Calculations on Y6RuO12 (R-3) (at 600 K) with r²SCAN yield a frequency below which heat is carried (50%) of 60 cm-1 and a frequency below which heat is carried (90%) of 224 cm-1.